Within HSE06 hybrid DFT, the Sc_i[0] defect in ScInN2 [Pmc2_1, No. 26] (32-atom supercell) is found to have a calculated largest gap near EF of 1.291 eV and a calculated HOMO-LUMO gap of 0.000 eV.

Within HSEsol, Co substituting for Mg in MgY2N [P63/mmc] (1 in 8) is found to have an electronic density of states near the Fermi level (within about 0.4 eV) of 0.530 states/eV per atom, a DOS spin polarization near EF of -7.41 %, a M_tot per cell of 7.793 Bohr magnetons and a largest on-site spin moment of 1.986 Bohr magnetons.